Simulation summary

formula; space group; case; functional; remark; result
adsorbate-free cubic-phase TaN(100) with structural distortion; -; "surface Ta atom (bonded to 5 N, and to Mo of the adsorbate; 0.5 Å below the adsorbate-free surface's top heavy atom) beside the adsorbed product of the step MoO2Cl2 → MoO2Cl* + Cl*, at a coverage of 0.65/nm²"; r2SCAN+rVV10; "the thin slab distorts; the surface is metastable, as it has a lower form; the program warned about the relaxation's electronic state; the product may have lower forms"; "min. Ta-N bond distance 2.22 Å; longest Ta–N bond length 2.34 Å; Ta–Mo bond length to the adsorbate 2.50 Å"
(101) face of alpha-cristobalite SiO₂ carrying 4.9 hydroxyls per square nanometre as single silanols; -; "C atom (in C6H18N3Ta; bonded to 3 H and N; one of 6 alike) of the adsorbed product of the step O-Ta(NMe2)4* + H → O-Ta(NMe2)3* + HNMe2 (earlier: Ta(NMe2)5 binds at O-H and loses NMe2 as HNMe2), at a coverage of 0.61/nm²"; r2SCAN ΔSCF on r2SCAN+rVV10 geometries; "not checked against measurements; the product may have lower forms"; "ΔEb C 1s relative to C bonded to 3 H and N in PDMAT vapor 0.40 eV; initial-state part of the C 1s shift (relative to C bonded to 3 H and N in gaseous Ta(NMe2)5) 0.87 eV; final-state (screening) part of the C 1s shift (relative to C bonded to 3 H and N in gaseous Ta(NMe2)5) -0.47 eV"
GaN(0001) with OH on three of every four top Ga atoms and H₂O on the fourth, with adsorbed CO₂; -; coverage 0.95 per nm², reacted: CHO3 (with OH from the surface, on Ga); rev-vdW-DF2//r2SCAN+rVV10; "not checked against measurements; the slab has an unscreened polarization field; the surface is metastable, as it has a lower form; other products may be lower"; adsorption energy of the reacted state relative to the gas-phase molecule (negative if exothermic) -0.38 eV
ZrCl₄ adsorbed on the clean Ru(101̄0) surface; -; intact molecule, surface coverage 1.09 nm^-2; vdW-DF2; -; d_min(Zr_ads-Ru_surf) 2.65 Å
the reaction SiICH3* → SiCH3* + I* on Mo/Si-terminated tetragonal MoSi2(110); -; -; harmonic transition-state theory on RPBE//rev-vdW-DF2; the saddle has no imaginary mode on a rigid slab; "log10 of the rate constant of the forward reaction in s⁻¹ at 200 °C 12.2; log10 of the rate constant of the forward reaction in s⁻¹ at 300 °C 12.3; log10 of the rate constant of the forward reaction in s⁻¹ at 400 °C 12.3; base-10 logarithm of the per-site reverse rate constant in s⁻¹ at 300 °C and unit coverages 6.6"
bare α-Al2O3(0001); -; "band of the rock of CH3 bonded to N (mixed with the antisymmetric deformation of CH3 bonded to N; the highest in wavenumber of 4 such; one mode per cell) at the reacting site after the step SiMe2(NMe2)2 → SiMe2(NMe2)* + NMe2*, 1.4 nm² cell"; PBEsol; "not checked against measurements; other bonds also changed, which the equation doesn't show; the product may have lower forms; rough, from few k-points"; integrated IR absorption intensity per cell, summed over both in-plane polarisations 5.9 km/mol
rhombohedral LaAlO₃; R3̄c; Mg–Si complex (Mg_Al–Si_Al), charge 0, C1 symmetry, local vibrational mode: the only one, mostly of atoms other than the defect's Si; HSE06 at r2SCAN's lattice; "its lab check passed, but had no case like this; may lie within the host's longitudinal optical band"; ω_harm 782 cm⁻¹
amorphous oxide with a metal composition of In:Ga:Zn = 4:1:1; -; "O atom (neighbours Ga at 1.83 Å (which has 4 O), Zn at 2.02 Å (4 O), In at 2.09 Å (5 O); 2.58 Å from the defect) at an O vacancy (charge +2; the missing O was bonded to 2 In, 1 Ga and 1 Zn; nearest metals Zn at 2.2 Å, Ga at 2.3 Å, In at 2.5 Å, In at 2.5 Å and Ga at 3.2 Å)"; r²SCAN; "such values missed their lab check; a learned potential made the glass; includes a lasting rearrangement of the glass"; "electric quadrupole coupling constant C_Q of the O-17 nucleus 5.77 MHz; asymmetry parameter η of the electric field gradient tensor 0.51"
bilayer of BiTeCl (Cl-Bi-Te from the bottom) on BiTeCl (Te-Bi-Cl from the bottom) in AbC BcA stacking; -; stacking listed bottom to top, anions in uppercase; rev-vdW-DF2; "not checked against measurements; sensitive to the choice of valence shells"; "ΔE_stack vs. AbC AbC -5.61 meV per unit cell; vdW gap d_vdW (atomic plane to atomic plane) 2.673 Å"
monoclinic HfO2; P21/c; S on O's site next to Ti on Hf's site, charge -1, spin 1/2, on the O site with 3 Hf at a mean 2.08 Å, about C1 symmetry, nucleus: Ti with 5 O at 1.91 to 2.20 Å and 1 S at 2.31 Å, part of the defect and with the most spin; HSE06; -; "atomic spin population (Voronoi partitioning) 0.891 electrons; l = 0 projected spin population in the atom's PAW sphere 0.007 electrons; atomic p spin population ρp (PAW sphere) 0.007 electrons; atomic d spin population ρd (PAW sphere) 0.849 electrons"
amorphous In-Zn-O with In:Zn = 1:3; -; Zn atom (bonded to 4 O at 1.94 to 2.02 Å), quenched, defect-free, sample ID 5; r2SCAN with semicore states; "such values missed their lab check; a learned potential made the glass"; zinc-67 quadrupolar coupling C_Q 14.5 MHz
aqueous oxidation of the Si-H bond of SiH(GeH₃)₂-H (a SiGe cluster model) by peracetic acid with HF; -; 3 extra explicit H2O, preassociated etchant at 1 mol/L, concerted oxidation; ωB97M-V/SMD//B3LYP-D4; this method missed its lab check; "electronic energy change on forming the reactant complex from the isolated reactants -25.3 kJ/mol; electronic energy of the transition state relative to the separated reactants (Si-O forms, H-O forms, Si-H breaks, O-O breaks and 4 H transfers) 97.9 kJ/mol; product complex (PC) electronic energy relative to infinitely separated reactants -450.6 kJ/mol"
rutile SnO2; P42/mnm; Au on Sn's site, charge -1, spin 1, about D2h symmetry, nucleus: Sn with 6 O at 2.02 to 2.07 Å, 3.72 Å from the atom with the most spin, mean of 4 alike; HSE06; "the ground state is unsure; the isotropic part lacks core polarization"; "a_iso(¹¹⁹Sn) -16.7 MHz; A_dip(¹¹⁹Sn) (A∥ = A_iso + 2A_dip) -2.75 MHz"
fluorinated (111)-oriented bixbyite Y₂O₃ surface with 3.1 μ-F per nm²; -; "surface Y atom (bonded to 5 O, and to F of the adsorbate; 1.5 Å below the adsorbate-free surface's top heavy atom) beside reacted hexafluoroacetylacetone (enol) (split into C5HF6O2 (on Y) and H (on O)), at a coverage of 0.52/nm²"; r2SCAN ΔSCF on r2SCAN+rVV10 geometries; "its lab check passed, but had no case like this; its calibration, in a metal, may not carry over; other products may be lower; less sure for a transition metal in a compound"; Y 3d5/2 core ionization energy (relative to the vacuum level of the surface with no adsorbate, calibrated using one experimental peak) 161.34 eV
Si2 Zr1; Cmcm; In interstitial migration, with b the longest axis and c the shortest; r²SCAN; not checked against measurements; "activation energy for migration within the (010) plane 1.77 eV; 3D migration barrier 2.27 eV; highest saddle-point energy along the In diffusion path relative to bulk In 5.57 eV"
polar o-ZrO₂ co-doped on the cation sublattice with Mg (6.25%) and W (6.25%); -; fully relaxed, single Zr₂₈Mg₂W₂O₆₄ SQS; r2SCAN+rVV10; -; "Mg effective coordination number 6.1; average length of bonds to Mg 2.142 Å; Zr effective coordination number 6.6; average length of bonds to Zr 2.139 Å; W effective coordination number 6.3; average length of bonds to W 1.966 Å"
WN; Pm-3m; S trapped at a vacancy of W, S next to 3 W and 3 N, host N displaced off the lattice sites, including the vacancy's formation, S taken from H2S with release of H2, removed W referred to the pure element; r²SCAN; not checked against measurements; "solution energy without ZPE correction 3.54 eV; solution energy E_sol including zero-point energy 3.47 eV"
oxidative attack of H₂O₂ on the In–As bond of the In(OH)₂(H₂O)–AsH₂ cluster model of InAs in water; -; 2 additional explicit water molecules, 1 M etchant, stepwise oxidation; PBE0-D3(BJ)/SMD//B3LYP-D4; "this method missed its lab check; the change with temperature is unreliable; the metal has fewer neighbors than in many solids, so may react far more easily than its film; the metal may hold too few waters; ωB97M-V's barriers on metals are below measured ones"; decadic logarithm of the Eyring–Polanyi rate per bond in s⁻¹ at 80 °C with etchant at 1 mol dm⁻³ -4.8
clean monoclinic ZrO₂(001); -; ordered monolayer of the alcohol C8H18O (R-OH → RO* + H*, R = octyl, H* on a surface anion), molecular coverage 2.48 nm⁻², 2 per periodic cell; rev-vdW-DF2; "this kind of calculation missed its lab check; such changes were mostly too negative; the surface may rebuild to a lower form"; work function shift relative to the uncoated surface, from the vacuum potential step in the absence of band bending -0.97 eV
amorphous Ga-Zn oxide (Ga:Zn = 1:5); -; "O atom (bonded to 4 Zn; 3.77 Å from the defect) at interstitial H (charge -1; as a hydroxyl; nearest metals Zn at 2.4 Å, Ga at 2.4 Å, Zn at 2.5 Å, Zn at 2.7 Å and Zn at 2.7 Å)"; r²SCAN; "not checked against measurements; a learned potential made the glass; metals trap two of the electrons, and in HSE06 such forms are almost never as stable as charge +1; includes a lasting rearrangement of the glass; without the cell's charged background, about 0.2 eV higher per unit of positive charge; with the core hole its sign may differ"; "ΔEB(O 1s, initial state) with respect to the pristine-film O average -0.15 eV; initial-state oxygen 1s core-electron binding energy minus that of the same atom without the defect 0.09 eV"
amorphous oxide with a metal composition of In:Ga:Zn = 1:2:1; -; "Ga atom (bonded to 4 O; 3.65 Å from the defect) at an O vacancy (charge 0; the missing O was bonded to 1 In, 1 Ga and 1 Zn; nearest metals Ga at 1.6 Å, Zn at 1.8 Å, In at 2.5 Å, Zn at 3.2 Å and Ga at 3.3 Å)"; r²SCAN; "not checked against measurements; a learned potential made the glass; with the core hole its sign may differ"; "ΔEB(Ga 1s, initial state) with respect to the pristine-film Ga average -0.03 eV; initial-state gallium 1s core-electron binding energy minus that of the same atom without the defect 0.20 eV"
amorphous oxide with a metal composition of In:Ga:Zn = 2:1:3; -; "O atom (bonded to 2 In and 2 Zn; 2.62 Å from the defect) at interstitial H (charge +1; as a hydroxyl; nearest metals In at 2.6 Å, Ga at 2.6 Å, In at 2.7 Å, In at 3.1 Å and In at 3.2 Å)"; r²SCAN; "such values missed their lab check; a learned potential made the glass; includes a lasting rearrangement of the glass"; "electric quadrupole coupling constant C_Q of the O-17 nucleus 2.87 MHz; asymmetry parameter η of the electric field gradient tensor 0.31"
wurtzite ZnO with Ca on 25% of the cation sites; -; (0001) film at -1% biaxial strain, one quasi-random Zn36Ca12O48 cell, uniform polarization reversal through the layered hexagonal structure; LDA; "the same calculation in r2SCAN+rVV10 missed its lab check; real films switch at far lower fields"; "ideal coercive field from the steepest point of the switching energy profile, forward 47.7 MV/cm; intrinsic coercive field for backward switching, from the steepest slope of the energy path 47.0 MV/cm"
Mg1 O1; -; N–Na complex (N_O–Na_Mg), lowest-energy configuration for each charge state; DD-r2SCAN; "the supercell may bias an open shell's anisotropy; not checked against measurements"; "lowest principal elastic dipole moment at charge +3 and EF = Ev (positive sign: defect expands the lattice) 19.6 eV; middle of the three eigenvalues of the elastic dipole P, charge state q = +3, Fermi level pinned at the VBM, P > 0 for expansion 25.7 eV; highest elastic dipole principal value for the defect with charge +3, Fermi level at the top of the valence band (expansion positive) 36.4 eV"
melt-quenched amorphous InGaZnO₄ (quench rate 3 K/ps); -; "O atom (bonded to 2 Ga and 2 Zn; 2.78 Å from the defect) at interstitial H (charge -1; as a hydroxyl; nearest metals Ga at 2.4 Å, Ga at 2.4 Å, Zn at 2.6 Å, Ga at 3.2 Å and Ga at 3.3 Å)"; r²SCAN; "such values missed their lab check; a learned potential made the glass; it may ionize in a larger cell; metals trap two of the electrons, and in HSE06 such forms are almost never as stable as charge +1"; "electric quadrupole coupling constant C_Q of the O-17 nucleus 3.20 MHz; asymmetry parameter η of the electric field gradient tensor 0.40"
aqueous conversion of [Ga(C5H10NO2S)(H2O)4]²⁺ (octahedral, singlet, ligand bound by 1 amine N and 1 carboxyl O) to [Ga(C5H10NO2S)(H2O)3]²⁺ (octahedral, singlet, ligand bound by 1 amine N, 1 carboxyl O and 1 thioether S); -; "balanced by liquid water; ligand, in any protonation state: L-methioninate"; ωB97M-V/SMD//B3LYP-D4 with no outer waters; not checked against measurements; standard Gibbs energy change (ΔG°, 25 °C) 2.8 kJ/mol
N1 Sc1; Fm3̄m; under (110)[11̄0] shear, all other stress components relaxed; r²SCAN; -; lowest phonon frequency at 3.5% shear strain (small-supercell wavevectors, translational modes excluded, negative if imaginary) 4.20 THz
H₃PO₄ attack on a Ga(OH)₂(H₂O)-OGa(OH)₂(H₂O) cluster representing Ga₂O₃ with Ga–O bond rupture in aqueous medium; -; microsolvated by 3 extra waters, 1 mol/L etchant, metal binds the entering ligand first; LC-ωPBE-D3(BJ)/SMD//B3LYP-D4; "this method missed its lab check; the metal has fewer neighbors than in many solids, so may react far more easily than its film; the metal may hold too few waters; ωB97M-V's barriers on metals are below measured ones; forms with a further bridge, which can be much lower, were left out"; "Gibbs energy of activation at 25 °C taken as the largest increase from the reactants or any preceding minimum 21.9 kJ/mol; decadic logarithm of the Eyring–Polanyi rate per bond in s⁻¹ at 25 °C with etchant at 1 mol dm⁻³ 9.0"
galena (PbS); Fm3̄m; Mn incorporated on the Pb sublattice (Mn_Pb); r2SCAN+rVV10; -; "unpaired electron number in the q = 0 state 5; Mn site-projected magnetic moment inside the PAW augmentation sphere, defect charge 0 4.42 Bohr magnetons"
amorphous Ga-Zn-O with Ga:Zn = 2:1; -; "Ga atom (bonded to 4 O; 3.11 Å from the defect) at interstitial H (charge -1; as a hydroxyl; nearest metals Ga at 2.4 Å, Zn at 2.5 Å, Zn at 3.1 Å, Ga at 3.1 Å and Zn at 3.2 Å)"; HSE06 on r2SCAN geometries; "such values missed their lab check; a learned potential made the glass; it may ionize in a larger cell; metals trap two of the electrons; the sign means little, as η is near 1"; ⁷¹Ga quadrupolar coupling constant C_Q -21.2 MHz
initially bare InP(110), after adsorbing 10.9 Cl per nm²; -; reaction 1/2 Cl2(g) → Cl(surface), 1.47 nm² cell; HSE06//r2SCAN+rVV10; "r2SCAN+rVV10 missed its lab check on metals; a rebuilt layer, which a real surface needn't reach"; "integral reaction energy at this coverage, averaged from zero coverage -1.50 eV; coverage-averaged reaction energy, 8.2 nm⁻² → this coverage -1.31 eV"
hydroxylated hexagonal La2O3(0001), with 10.0 OH per nm²; -; "N atom (in C8H20N2OTa; bonded to C and Ta; accepting an H bond from O) of the adsorbed product of the step O-Ta(NtBu)(NEt2)2* + H2O → O-Ta(NtBu)(NEt2)(OH)* + HNEt2 (earlier: Ta(NtBu)(NEt2)3 binds at O-H and loses NEt2 as HNEt2), coverage 0.83 per nm²"; HSE06 ΔSCF on r2SCAN+rVV10 geometries; "not checked against measurements; one of several forms of this termination; the surface is metastable, as it has a lower form; the product may have lower forms; a little less sure, as it converged slowly"; core-level N 1s binding-energy shift (relative to N bonded to C and Ta in gaseous Ta(NtBu)(NEt2)3) -1.69 eV